Computed values

Formula & Case & Method & Remark & Result \\
\hline
am-InGaZnO4 & O atom (bonded to 2 Ga and 1 Zn; 3.32 Å from the defect) at interstitial H (charge +1; as a hydroxyl; nearest metals Zn at 2.3 Å, In at 2.5 Å, Zn at 2.6 Å, Ga at 2.6 Å and Zn at 2.8 Å) & HSE06 on r2SCAN geometries & such values missed their lab check; a learned potential made the glass & C_Q(¹⁷O) 5.64 MHz \\
gas-phase reaction Pt(CO)3(PH3) → Pt(CO)2(PH3) + CO & - & PBE0-D3(BJ) & not checked against measurements & BDE at 298 K 74.6 kJ mol⁻¹; reaction entropy at 298 K and 1 bar 173 J/(mol K) \\
clean tungsten (110) surface & reaction HfCp(NMe2)3 → C11H22HfN3* + H* (by C-H scission; HfCp(NMe2)3 = (cyclopentadienyl)tris(dimethylamido)hafnium) at a full inhibitor layer of methanethiol (bound by MeSH → CH3S* + ½ H2; 8.1 per nm²), less one molecule per cell,, A = 1.48 nm², P = 10 Pa & transition-state theory on optB88-vdW//r2SCAN+rVV10 & not checked against measurements; a product has no bond to the surface, and might desorb; an unconfirmed saddle; the reference layer relaxed to a lower form; with estimated vibrations & log10 of the reverse rate constant in s⁻¹ at 250 °C 1.9 \\
first transition state in the aqueous cleavage of the Si-Si bond of SiH2(SiH3)-SiH3 (a cluster model of silicon) by H2F3⁻ & 3 further explicit waters, etchant at 1 mol/L, associative path; at this point: Si-F forms and 2 H transfers & B3LYP-D4/C-PCM & - & length of the Si–Si bond to the leaving group 2.341 Å; magnitude of the imaginary wavenumber 124 cm^-1; Si-F distance (forming bond) 2.119 Å; angle of the bond being formed to the leaving-group bond 87 degrees \\
silver-doped ZrO2, monoclinic P21/c polymorph, 6.25% cation-site substitution, 4.69% of O sites vacant as compensation & unstressed, disorder represented by a single Zr30Ag2O61 quasirandom cell & r2SCAN+rVV10 & not checked against measurements & mean electronic dielectric constant 4.86 \\
amorphous phase of In-Ga-Zn-O with 1:1:4 cation stoichiometry & O atom (neighbours Ga at 1.89 Å (which has 4 O), Zn at 2.03 Å (4 O), Ga at 2.15 Å (5 O), In at 2.17 Å (5 O)), quenched sample no. 3, free of defects, convolved with a 1 eV broadening function, energies calibrated on the observed peak of ZnO & r2SCAN with a full core hole & such values missed their lab check; a learned potential made the glass & O K-edge onset energy (σ = 0.25 Mb) 532.32 eV; O K-edge XAS intensity-weighted average energy (IWAE, 528–548 eV) 538.72 eV; O K-edge XANES peak energy (peak 1 of 4) 534.7 eV; hν at the 2nd of 4 O K-edge absorption maxima 536.4 eV; O K-edge absorption peak energy (3rd of 4 peaks) 540.0 eV; 4th peak energy in O K-XANES (of 4 peaks) 544.3 eV \\
C2H5* → C2H4* + H* on Mo(110) & - & rev-vdW-DF2 & this method missed its lab check & Ea from the adsorbed reactant 0.30 eV \\
polar orthorhombic (Pca21) HfO2 with Ce on 12.5% of the cation sites & (001) growth plane, 0% biaxial strain, disorder represented by a single quasi-random Hf28Ce4O64 supercell & DFT (r2SCAN) & not checked against measurements & calculated E_gap (counting any defect levels) 2.3 eV \\
amorphous indium zinc oxide (1:1 In:Zn) with one O replaced by N & O site with Zn–O = 1.95 Å and In–O = 2.05, 2.11 Å before defect formation, EF = E_CBM, chemical potentials from ½N2 and ½O2 & DD-PBE0 & a learned potential made the glass; not checked against measurements, and a related check on crystals missed; one site in one model & E_f (q = +1) 4.84 eV; E_f (q = -1) 3.77 eV \\
cubic diamond (C) & N_{i}, charge +1, C2 but nearly C2v symmetry, local vibrational mode: the 3rd highest of 3 & DFT (r2SCAN) & - & harmonic wavenumber shift Δν for ¹⁵N-for-¹⁴N substitution at the defect's nitrogen atom -19.1 cm^-1 \\
Al on In's site near the interface of amorphous Al2O3 on amorphous In3GaZn2O8 & 2.3 Å into the amorphous In3GaZn2O8 from interface 1 & HISS & one site in one model; shallow levels aren't counted & equilibrium charge state for EF = E_VBM of a-In3GaZn2O8 2 e; q at EF = E_CBM of amorphous In3GaZn2O8 0.00 e \\
complexation equilibrium [Al(C5H7O2)(H2O)4]²⁺ + C5H7O2⁻ ⇌ [Al(C5H7O2)2(H2O)2]⁺ + 2 H2O in water & ligand, in any protonation state: acetylacetonate & PBE0-D3(BJ)/SMD//B3LYP-D4 with 12 explicit outer waters & the same calculation in ωB97M-V/SMD missed its lab check; the method's mean absolute error on like measurements is 2.2 log units; a structure keeps a stray imaginary mode & decadic logarithm of the complexation constant at 25 °C 8.8 \\
appearance of H⁺ from gaseous MoH2F under electron impact (co-products: MoHF + 2 e⁻) & - & r2SCAN-D4//ωB97X-D3(BJ) & not checked against measurements & thermochemical reaction threshold ΔE(0 K) 16.17 eV \\
Ru(0001) bearing a layer of Ru adatoms & surface cell area 1.02 nm² & rev-vdW-DF2 & not checked against measurements & ΔEf per adsorbate at 1.0 nm^-2 vs. Ru(s), mean 1.34 eV; ΔEf per adsorbate at 15.7 nm^-2 vs. Ru(s), mean 0.01 eV \\
the second transition state in the aqueous cleavage of the Si-Ge bond of Si(GeH3)(OH)2-GeH3 (a cluster model of SiGe) by HF with HCl & 3 further explicit waters, etchant at 1 mol/L, its parts already together, associative path; at this point: Si-Ge breaks & B3LYP-D4/C-PCM & - & Si-Ge bond distance (bond to the leaving group) 3.259 Å; magnitude of the imaginary wavenumber 71 cm^-1 \\
wurtzite AlN co-doped with Mg (8.33% of cation sites) and Hf (8.33% of cation sites) & (0001) film, εxx = εyy = +2%, single SQS cell (Al40Mg4Hf4N48), single ferroelectric domain & DFT (LDA) & the same calculation in r2SCAN+rVV10 missed its lab check & effective d33 of a film clamped by its substrate, along the film normal 11.70 pm/V \\
adsorbate-free Cu(111) & Cl atom (bonded to 3 Cu of the surface) of reacted SiCl2 (split into ClSi (on Cu) and Cl (on Cu)), coverage 1.14 × 10¹⁴ cm⁻² & r2SCAN ΔSCF on r2SCAN+rVV10 geometries & its lab check passed, but had no case like this; other products may be lower & Cl 2p3/2 binding energy (referenced to the Fermi level, calibrated to one measured line) 198.33 eV \\
Si dangling bond (backed by two Si and one Ge) with added Cl near the interface of HfO2/SiO2 on Si0.75Ge0.25(001) strained to Si & distance into Si0.75Ge0.25 from interface 1: 0.5 Å (upper (001) face of Si0.75Ge0.25, SiO2 overlayer) & HISS & one site in one model; the site was built around H, so may be tight; a lower structure may be missing; not checked against measurements & chlorine binding energy (positive when bound, relative to the free atom) for a charge-conserving reaction at q = 0 4.08 eV; energy released on binding a free Cl atom when EF lies at the top of the Si0.75Ge0.25 valence band 4.08 eV; energy cost of removing the bound Cl as a free atom with EF at mid-gap of Si0.75Ge0.25 4.08 eV; Eb vs. free Cl atom (EF = Ec of Si0.75Ge0.25, > 0 if bound) 3.80 eV \\
the gas-phase ion-pair formation e⁻ + TiH2F → TiH2⁺ (rearranged) + F⁻ + e⁻ & - & PBE0-D3(BJ)//ωB97X-D3(BJ) & not checked against measurements & thermochemical reaction threshold ΔE(0 K) 9.80 eV \\
bare Co(0001) substrate & ordered monolayer of the phosphonic acid C11H25O4P (R-PO(OH)2 → RPO3H* + ½ H2, R = 11-hydroxyundecyl), 4.76 molecules/nm², 1 per cell & optB88-vdW on rev-vdW-DF2 geometries & not checked against measurements; uncertain by about 0.2 μB & adsorption-induced change in the spin magnetic moment of the ferromagnetic slab 0.0 μB per molecule \\
otherwise H-covered Ge(001)-2×1, strained by −3.0% in its plane & reaction Cl* + H* → HCl(g) (recombinative desorption) at neighbouring atoms of two dimers in one row (Ge-Cl and Ge-H), 2.41 nm² cell & rev-vdW-DF2//r2SCAN+rVV10 & not checked against measurements & energy change of reaction, final state = separated products 1.90 eV; ΔEr to the adsorbed product state, prior to desorption 1.60 eV; product desorption energy 0.29 eV \\
surface reaction CH3C(O)NCH* + O* ⟶ CH3C(O)NC* + OH* on the Ir(111) slab & - & r2SCAN+rVV10//rev-vdW-DF2 & the same calculation in rev-vdW-DF2 missed its lab check & activation barrier with respect to the separately adsorbed reactants 1.62 eV \\
polar o-ZrO2 co-doped on the cation sublattice with Sc (6.25%) and Ta (6.25%) & unstressed, disorder represented by a single Zr28Sc2Ta2O64 quasirandom cell & r2SCAN+rVV10 & - & mean net Bader charge of Sc 2.14 e; mean net Bader charge of Zr 2.69 e; mean net Bader charge of Ta 3.04 e; mean net Bader charge of O -1.34 e \\
L12 NaPb3 & r2SCAN-relaxed structure & r2SCAN + Boltzmann transport with a constant mean free path & this method missed its lab check & ordinary low-field Hall coefficient RH at 295 K (negative for electrons) -0.975 ×10⁻¹⁰ m³/C \\